Task: estimate the r2SCAN result for tetragonal AgIn2La3Se8 [I-42d, tetragonal].
Answer: density 5.81 g/cm³, formation energy with respect to competing phases 46 meV atom⁻¹ and atomisation energy per atom 4.33 eV/atom

Q: What does SCAN give for orthorhombic Ba2GaLaSe5 [Ima2, orthorhombic]?
A: The density is 5.57 g/cm³.

Task: estimate the r2SCAN result for MgBe2O3 [Imm2].
Answer: density 3.02 g/cm³, formation energy with respect to competing phases 134 meV atom⁻¹ and atomisation energy per atom 5.81 eV/atom

In experiments on AlO(OH) (Pmn21), the density is 3.533 g/cm³ (δ).
Task: estimate the r2SCAN result for orthorhombic aluminum oxyhydroxide (AlO(OH)) [Pmn21, orthorhombic].
Answer: density 3.53 g/cm³, formation energy with respect to competing phases 26 meV atom⁻¹ and atomisation energy per atom 5.37 eV/atom

Q: What does r2SCAN+rVV10 give for Cu2BC4NI2 [C2]?
A: The density is 4.47 g/cm³, the formation energy with respect to competing phases is 214 meV atom⁻¹ and the atomisation energy per atom is 5.46 eV/atom.

Q: What does r2SCAN give for hexagonal Ge9N10O3 [P63, hexagonal]?
A: The density is 4.98 g/cm³, the formation energy with respect to competing phases is 83 meV atom⁻¹ and the atomisation energy per atom is 4.57 eV/atom.

Q: What does r2SCAN give for monoclinic Ga8Ge2O15 [C2/m, monoclinic]?
A: The density is 5.78 g/cm³, the formation energy with respect to competing phases is 135 meV atom⁻¹, the atomisation energy per atom is 4.79 eV/atom and the density of states at the Fermi energy is 0.11 per eV per atom.

Q: What does r2SCAN+rVV10 give for Sr4PdH3O3 [I4mm]?
A: The density is 5.19 g/cm³, the formation energy with respect to competing phases is 98 meV atom⁻¹, the atomisation energy per atom is 4.36 eV/atom and the density of states at the Fermi energy is 0.04 per eV per atom.

Q: What does r2SCAN give for CsGeSb [Pnma]?
A: The density is 4.22 g/cm³, the formation energy with respect to competing phases is 44 meV atom⁻¹ and the atomisation energy per atom is 2.73 eV/atom.

Q: What does r2SCAN give for monoclinic AuBa2Sn16 [C2/m, monoclinic]?
A: The density is 5.64 g/cm³, the atomisation energy per atom is 3.35 eV/atom and the density of states at the Fermi energy is 0.167 per eV per atom.

Task: estimate the r2SCAN+rVV10 result for rhombohedral BrCa2ITe [R3m, rhombohedral].
Answer: density 3.98 g/cm³, formation energy with respect to competing phases 9 meV atom⁻¹ and atomisation energy per atom 3.98 eV/atom

Q: What does r2SCAN give for trigonal AsCdCl2GeInSe [P3m1, trigonal]?
A: The density is 4.53 g/cm³ and the atomisation energy per atom is 2.96 eV/atom.

Q: What does r2SCAN+rVV10 give for monoclinic AcKO2 [P21/c, monoclinic]?
A: The density is 6.40 g/cm³ and the atomisation energy per atom is 5.33 eV/atom.

Task: estimate the r2SCAN result for cubic CaMg2 [Fd-3m, cubic].
Answer: density 1.73 g/cm³, formation energy with respect to competing phases -54 meV atom⁻¹ and density of states at the Fermi energy 0.64 per eV per atom

Task: estimate the r2SCAN+U result for monoclinic CuGdLaO6Ti [Pc, monoclinic].
Answer: density 6.92 g/cm³ and formation energy with respect to competing phases 28 meV atom⁻¹

Q: What does r2SCAN+U give for monoclinic O8V3Zr [Pc, monoclinic]?
A: The density is 5.06 g/cm³ and the formation energy with respect to competing phases is 10 meV atom⁻¹.

In the lab, Ga2GeO5 (Pnnm) shows a density of 4.98 g/cm³.
Task: estimate the r2SCAN result for monoclinic Ga2GeO5 [P2/m, monoclinic].
Answer: density 5.79 g/cm³, formation energy with respect to competing phases 9 meV atom⁻¹ and atomisation energy per atom 4.95 eV/atom

Task: estimate the r2SCAN+rVV10 result for orthorhombic AlSbTeZn [Pmn21, orthorhombic].
Answer: density 4.95 g/cm³, formation energy with respect to competing phases 9 meV atom⁻¹ and atomisation energy per atom 3.06 eV/atom

Task: estimate the r2SCAN result for orthorhombic aluminum molybdate.
Answer: density 3.42 g/cm³, formation energy with respect to competing phases -28 meV atom⁻¹ and atomisation energy per atom 5.88 eV/atom

Q: What does r2SCAN give for ScHfPt2SnBi [P-4m2]?
A: The density is 11.83 g/cm³, the formation energy with respect to competing phases is 11 meV atom⁻¹ and the atomisation energy per atom is 5.61 eV/atom.

Q: What does r2SCAN+rVV10 give for tetragonal AgAlCdCuSe4 [I-4, tetragonal]?
A: The density is 5.41 g/cm³, the formation energy with respect to competing phases is 47 meV atom⁻¹, the atomisation energy per atom is 3.44 eV/atom and the density of states at the Fermi energy is 0.74 per eV per atom.

Q: What does r2SCAN+rVV10 give for tetragonal As24B22BeGe [P-42m, tetragonal]?
A: The density is 5.21 g/cm³, the formation energy with respect to competing phases is 35 meV atom⁻¹ and the atomisation energy per atom is 4.68 eV/atom.

Q: What does r2SCAN+U give for orthorhombic Cu2O4Sr [Fmmm, orthorhombic]?
A: The density is 4.76 g/cm³ and the formation energy with respect to competing phases is 20 meV atom⁻¹.

Task: estimate the r2SCAN+U result for triclinic Fe3Na6O16P4 [P-1, triclinic].
Answer: density 3.47 g/cm³

Q: What does r2SCAN give for hexagonal Fe3Hf [P63/mmc, hexagonal]?
A: The density is 10.28 g/cm³, the formation energy with respect to competing phases is 41 meV atom⁻¹, the atomisation energy per atom is 5.24 eV/atom and the density of states at the Fermi energy is 0.47 per eV per atom.

Q: What does vdW-DF-cx give for rhombohedral OsRe2 [R3m, rhombohedral]?
A: The density is 21.62 g/cm³, the formation energy with respect to competing phases is 53 meV atom⁻¹ and the density of states at the Fermi energy is 0.83 per eV per atom.

Q: What does r2SCAN+rVV10 give for cubic CdPb3Te4 [Pm-3m, cubic]?
A: The density is 7.94 g/cm³, the formation energy with respect to competing phases is 57 meV atom⁻¹, the atomisation energy per atom is 3.02 eV/atom and the density of states at the Fermi energy is 0.07 per eV per atom.

Task: estimate the r2SCAN result for ZrNb2C3 [P-3m1].
Answer: density 7.34 g/cm³, formation energy with respect to competing phases 5 meV atom⁻¹, atomisation energy per atom 7.66 eV/atom and density of states at the Fermi energy 0.28 per eV per atom

Q: What does r2SCAN give for Na2CN2 [C2/m]?
A: The density is 2.25 g/cm³, the formation energy with respect to competing phases is -163 meV atom⁻¹ and the atomisation energy per atom is 4.46 eV/atom.

Q: What does r2SCAN+rVV10 give for In6Ga2SeS7 [Pm]?
A: The density is 5.02 g/cm³, the formation energy with respect to competing phases is 30 meV atom⁻¹ and the atomisation energy per atom is 3.57 eV/atom.

Experimentally, B4Ta3 (Immm) has a density of 13.6 g/cm³ (Nb3B4 type, X-ray).
Q: What does r2SCAN give for orthorhombic B4Ta3 [Immm, orthorhombic]?
A: The density is 13.49 g/cm³, the formation energy with respect to competing phases is 0 meV atom⁻¹, the atomisation energy per atom is 7.77 eV/atom and the density of states at the Fermi energy is 0.24 per eV per atom.

Experiment gives Al2O3 (corundum, R-3c) a density of 3.99 g/cm³ (ruby). Experiment gives Al2O3 (phase not stated) a cohesive energy of 6.33 eV per atom (atomization enthalpy at 298 K, from measured heats, thermochemical cycle).
Task: estimate the r2SCAN result for monoclinic alumina (Al2O3) [C2/m, monoclinic].
Answer: density 3.43 g/cm³, formation energy with respect to competing phases 77 meV atom⁻¹ and atomisation energy per atom 6.37 eV/atom